Computed values

With DFT (r2SCAN), we obtain for Ti6Ir2N in C2/m a reflectance at 450 nm of 43 %, a reflectance at 550 nm of 48 %, a reflectance at 633 nm of 51 % and a reflectance at 650 nm of 51 %.